Calculated properties

amorphous InGaZnO4 of low density (5.24 g/cm³), O atom (bonded to 2 In and 1 Ga at 1.88 to 2.16 Å), defect-free, quenched sample 8
functional: HSE06 on r2SCAN geometries
remark: such values missed their lab check; a learned potential made the glass
¹⁷O quadrupolar coupling constant C_Q: 3.55 MHz

amorphous SiO2 on amorphous InGaZnO4 (model 2), O atom (bonded to 1 H at 0.97 Å, 2 Zn at 1.99 to 2.02 Å and 1 In at 2.28 Å; bonded to the added H; 1.0 Å into the amorphous InGaZnO4 from the interface) at interstitial H (charge +1; 0.1 Å into the amorphous InGaZnO4 from the interface) in a stack
functional: HSE06 hybrid DFT
remark: one small model of the interface
oxygen partial atomic charge (IAO scheme, ground state): -0.96 e

clean (0001) surface of ruthenium, reaction RuO4 → RuO3* + O* at a full inhibitor layer of iodoethane (bound by EtI → C2H4* + I* + ½ H2; 2.5 per nm²), 1.57 nm² cell
functional: rev-vdW-DF2//r2SCAN+rVV10
remark: not checked against measurements; the inhibitors move aside, over an unknown barrier
ΔE$_r$ for forming the adsorbed products from the non-interacting reactants: -3.69 eV

interstitial O in amorphous In-Zn oxide (In:Zn = 1:5), at a site where it rests at charge 0 as a peroxide ion, with O bonded to In at 2.16 Å, In at 2.21 Å, and O bonded to Zn at 1.97 Å, Zn at 2.00 Å
functional: HISS
remark: a learned potential made the glass; not checked against measurements, and a related check on crystals missed; one site in one model
(0/−2) charge transition level below the CBM: 1.20 eV
(0/−2) charge transition level above the VBM: 1.66 eV

a-InGaZnO (In:Ga:Zn = 2:1:3), O atom (bonded to 1 In, 1 Ga and 1 Zn; 2.49 Å from the defect) at interstitial H (charge -1; as H on metal; nearest metals Ga at 1.7 Å, Zn at 2.0 Å, Zn at 2.4 Å, Zn at 2.8 Å and Zn at 3.2 Å)
functional: HSE06 on r2SCAN geometries
remark: such values missed their lab check; a learned potential made the glass; usually not the lowest form at this charge
¹⁷O quadrupolar coupling constant C_Q: 5.83 MHz

HfO$_2$:Zr (25 cat%) in the monoclinic P21/c phase, stress-free, one quasi-random Hf24Zr8O64 cell
functional: r2SCAN+rVV10
ECN(Zr): 6.7
mean bond distance of Zr to its bonded neighbours: 2.139 Å
ECN(Hf): 6.7
mean bond distance of Hf to its bonded neighbours: 2.127 Å
ECN(O): 3.4
mean bond distance of O to its bonded neighbours: 2.131 Å

pair of neutral Al and Cd atoms in vacuum, lowest electronic state found, spin-unrestricted
functional: scalar-relativistic r2SCAN
⟨S²⟩ at 1.8 Å: 0.76
⟨S²⟩ at 2 Å: 0.76
⟨S²⟩ at 2.2 Å: 0.76
⟨S²⟩ at 2.4 Å: 0.76
⟨S²⟩ at 2.6 Å: 0.76

5.8 HF/nm² adsorbed on fluorinated α-Al$_2$O$_3$(0001) with an initial bridging-F coverage of 15.3 nm⁻², removal of one surface atom as H2O(g), 1.37 nm² cell
functional: HSE06//r2SCAN+rVV10
remark: not checked against measurements; a rebuilt layer, which a real surface needn't reach; an upper bound
lowest removal energy found among the sites, with any ligands supplied by the surface: 1.39 eV

amorphous phosphosilicate with a 1:8 phosphorus-to-silicon atom ratio (represented by Si$_{32}$P$_4$O$_{74}$), reaction P-O + HCl → P-Cl + H-O of one molecule with one P-O bond, at one 1.56 Å bond picked as typical, with the attacked P bonded to 4 O, and the leaving O to 1 P and 1 Si at an angle of 144° to the bond
functional: transition-state theory on r2SCAN+rVV10
remark: not checked against measurements; the glass is a bond-switching model; other bonds change too; the highest of 2 saddles; rough, as the saddle's unstable mode wasn't resolved; a higher saddle may lie on the way; no tunnelling or back reaction
log₁₀(k$_0$/s⁻¹) at 900 °C, with the zero-point term absorbed into the prefactor k$_0$: 11.2

W(CH3C(CH2)(CH3)N)((CH3)3CN) adsorbed on W(110)
functional: rev-vdW-DF2
remark: this method missed its lab check; a ligand is bound by another atom than usual
formation energy w.r.t. W(s) + CH$_4$(g) + NH$_3$(g) + H$_2$(g): 3.12 eV

gas-phase dissociative ionization e⁻ + Et2S2 → CH3CH2SSCH2CH2 + H⁺ + 2 e⁻, parent molecule: diethyl disulfide
functional: B2GP-PLYP-D3(BJ)//ωB97X-D3(BJ)
remark: not checked against measurements
0 K thermochemical limit for the reaction: 17.75 eV

amorphous SiO$_2$ with 4.1 OH per 100 Å² of surface, reaction [C2H3O2]* + Ru(EtCp)2 → EtCp* + [C2H3O2]Ru(EtCp) (Ru(EtCp)2 = bis(ethylcyclopentadienyl)ruthenium) at a full inhibitor layer of acetic acid (bound by AcOH + OH* → C2H3O2* + H2O; 3.4 per nm²), less one molecule per cell,, 1.45 nm² cell
functional: rev-vdW-DF2//r2SCAN+rVV10
remark: not checked against measurements; one patch of a glass that a learned potential made; the slab has a lower form
ΔE$_r$ for forming the adsorbed products from the non-interacting reactants: 1.46 eV
ΔE$_r$ for non-interacting reactants going to non-interacting products: 2.70 eV

diamond-cubic germanium, substitutional chromium (Cr$_{Ge}$), net spin 2 μB at charge 0 and 3 μB at charge -1
functional: HSE06 hybrid DFT
remark: may be a broken-symmetry spin state; the carrier changes its orbital on the way; such barriers missed their lab check, and real ones can be far lower
Marcus-theory energy barrier to electron capture, initial charge 0: 0.19 eV
Marcus barrier for valence-band hole capture by the -1 charge state: 0.10 eV

gaseous SiBr3I, name: tribromoiodosilane
functional: B2GP-PLYP-D3(BJ)//ωB97X-D3(BJ)
IP_vert: 9.90 eV
adiabatic ionisation energy: 9.62 eV

a single Co adatom on Cu(100)
functional: transition-state theory on RPBE with r2SCAN+rVV10's prefactor
remark: the same calculation in r2SCAN+rVV10 missed its lab check on barriers; the prefactor is assumed, and may be tenfold off
atomic exchange rate per path, adatom with surface atom, at 25 °C: 3.5 s⁻¹
atomic exchange rate per path, adatom with surface atom, at 100 °C: 910 s⁻¹
atomic exchange rate per path, adatom with surface atom, at 250 °C: 520000 s⁻¹
atomic exchange rate per path, adatom with surface atom, at 400 °C: 1.7e+07 s⁻¹

c-boron nitride, interstitial nitrogen (N$_{i}$), charge +1, spin 1, about D2d symmetry, nucleus: B with 4 N at 1.49 to 1.57 Å, 1.49 Å from the atom with the most spin, mean of 4 alike
functional: r2SCAN on HSE06 geometries
C$_Q$(¹¹B): 1.10 MHz
Voronoi spin population of the atom: 0.030 electrons

Ag$_2$ScAl in Fm$\bar{3}$m, (111) top surface, current along [10-1], single crystal with fully diffuse surfaces
functional: r2SCAN + a Boltzmann size-effect model
remark: not checked against measurements; its bulk resistivity comes from a calculation that missed its lab check
resistivity of a 5 nm wide square wire at 295 K: 50.6 micro-ohm cm
resistivity of a 10 nm wide square wire at 295 K: 33.3 micro-ohm cm
resistivity of a 20 nm wide square wire at 295 K: 24.8 micro-ohm cm

a-Si$_3$N$_4$ with 4.3 NH$_2$ sites and 4.3 NH sites per nm² of surface, Mo atom (in C6MoO6; bonded to 6 C) of reacted Mo(CO)6 (turned into C6H2MoNO6 (with NH2 from the slab, on Si)), coverage 0.86 per nm²
functional: PBEsol ΔSCF on r2SCAN+rVV10 geometries
remark: not checked against measurements; one small patch, and a learned potential made the glass; the surface is metastable, as it has a lower form; other products may be lower; less sure for a transition metal in a compound
core-level Mo 3d5/2 binding-energy shift (relative to Mo bonded to 6 C in gaseous hexacarbonylmolybdenum): -2.80 eV

Dy2O3 in Ia-3, interstitial P
functional: r2SCAN with HSE06 band edges
remark: a lower state may be missing
ZPL for capture of a valence-band hole (initial charge state -1): 3.39 eV
relaxation energy E$_{rel}$ (hole capture, initial charge -1): 1.03 eV
mean energy of the phonons coupled to hole capture by a centre of charge -1: 55 meV
lower-bound estimate of the Huang–Rhys parameter S for hole trapping in charge state -1: 18.8
classical hole capture barrier (q = -1): 1.36 eV
emission FWHM at 300 K for hole capture in charge state -1: 0.63 eV

Bi$_2$PdO$_4$ in I4cm, r2SCAN structure
functional: r2SCAN+SOC + Boltzmann transport with a constant mean free path
remark: the same calculation in r2SCAN missed its lab check; it has a gap, or nearly one, in some functional, so may be no metal
Hall carrier concentration n$_H$ at 295 K (from the magnitude of the mean R$_H$): 0.609 ×10²² cm⁻³
Hall mobility at 295 K normalized to a 1 nm mean free path: 1.42 cm2/V·s

fcc Rh Σ11 (113)[1$\bar{1}$0] symmetric tilt GB with W at the boundary, substituting for Rh, 1.19 solute atoms per nm²
functional: LAK + Landauer transport
remark: the same calculation in r2SCAN missed its lab check on pure metals' clean boundaries; the solute hardly binds there; the solute's site lies off the boundary plane; may not be converged
additional specific resistance due to the solute: 0.056 fΩ m²
resistance–area product (RA): 0.242 fΩ m²
mean electron reflectance: 36.5 %
Landauer conductance per unit area: 1.510 ×10¹⁵ S/m²

fluorinated monoclinic HfO2(001), with 7.6 bridging F per nm², recoil ejection of HfF from the surface, kick along the outward normal to the group HfF as a whole with ligands that it shared with its neighbours, which has 4 Hf-O, 1 Hf-F and 1 F-Hf bonds to the surface and whose Hf lies 1.13 Å below the highest atom, 1.06 nm² cell at 0 K, one trajectory after a recoil of 14.26 eV
functional: r2SCAN molecular dynamics
remark: may be off, as the trajectory didn't conserve energy well
largest displacement of any substrate atom when the HfF$_2$O fragment breaks free of the surface: 0.83 Å

Pca2₁ Hf$_{0.5}$Zr$_{0.5}$O$_2$ with an uncompensated oxygen-vacancy concentration of 4.69% of the O sublattice, stress-free, one quasi-random Hf16Zr16O61 cell
functional: r2SCAN meta-GGA
remark: not checked against measurements
Hill-averaged bulk modulus: 203 GPa
modulus of rigidity (Hill average): 108 GPa

bare Pt(111) following oxygen adsorption, 30.0 × 10¹⁴ cm⁻² O added, removal of one surface atom as PtO2(g), 0.80 nm² cell
functional: r2SCAN+rVV10
remark: not checked against measurements; a rebuilt layer, which a real surface needn't reach; an upper bound; r2SCAN+rVV10's magnetism here may be an artefact
lowest removal energy found among the sites, with any ligands supplied by the surface: 7.85 eV

Mo in Im-3m, adsorbed atomic F on the (110) surface, unreconstructed, with the step along [1-11], on the vicinal (5 4 -1) surface with terraces 11.5 Å wide, one F per 8.1 Å of step, with F in the terrace's middle, bonded to 2 Mo of the terrace
functional: DFT (PBEsol)
remark: not checked against measurements
E − E(most stable terrace site): 0.04 eV

sinoite (disilicon dinitride oxide), oxygen–vacancy complex (O$_{N}$–V$_{Si}$), charge +1, atom: O with 2 Si at 1.63 to 1.65 Å, part of the defect
functional: r2SCAN meta-GGA
ground-state q$_{Bader}$(O): -1.62 e
defect-induced change in the Bader charge on oxygen: 0.02 e

pseudomorphic Al on Ir(100)
functional: r2SCAN+rVV10
remark: this method missed its lab check on wetting
layer 1 addition energy per atom, relative to the equilibrium bulk metal (negative: wets): -1.49 eV
ΔE per atom for adding monolayer 2 from unstrained bulk metal: -0.22 eV
ΔE per atom for adding monolayer 3 from unstrained bulk metal: -0.01 eV
Δγ = (E$_{ML}$/sub − E$_{sub}$ − N E$_{bulk}$)/A: -3.25 J/m²
−E$_{ads}$ per atom for the first monolayer, relative to free atoms (positive = bound): 5.23 eV
overlayer-to-subsurface energy difference per atom, E$_{sub}$ − E$_{surf}$, for the first ML capped by one substrate layer: -0.13 eV

F on O's site in amorphous Ga-Zn oxide (Ga:Zn = 1:5), Fermi level at the conduction band minimum, against ½F2 and ½O2
functional: HSE06 hybrid DFT
remark: a learned potential made the glass; not checked against measurements; some of its traps are shallow in r2SCAN, and may ionise in a larger cell
standard deviation of the formation energy over sites, charge state -1: 0.39 eV

unimolecular decomposition of ZrOBr$_2$(g) to ZrOBr(g) and Br(g)
functional: CCSD(T)//ωB97X-D3(BJ)
remark: not checked against measurements
bond dissociation energy at 0 K: 4.42 eV

gaseous Ga(NEt2)2⁺, singlet, cation of: bis(diethylamido)gallium
functional: ωB97X-D3(BJ)
distance from the gallium centre to a ligand nitrogen atom: 1.754 Å
angle N-Ga-N: 176 deg

monoclinic zirconia, hydrogen–oxygen complex (H$_{i}$–O$_{i}$), charge 0, spin 1/2, about C1 symmetry, nucleus: Zr with 7 O at 2.04 to 2.30 Å, 2.22 Å from the atom with the most spin
functional: PBEsol on HSE06 geometries
remark: this charge is never the stable one; the isotropic part lacks core polarization
axial hyperfine parameter b of ⁹¹Zr (defined by A∥ = a + 2b): 0.39 MHz

carbon adatom layer on the silicon-terminated NiSi$_2$(111) surface, 1.15 nm² cell
functional: r2SCAN+rVV10//rev-vdW-DF2
remark: not checked against measurements; the surface itself rearranges; may be far too high, as forms that rebuild the surface were set aside
average formation energy per adsorbed species at 7.8 per square nanometre, relative to CH$_4$ and H$_2$ in the gas phase: 2.66 eV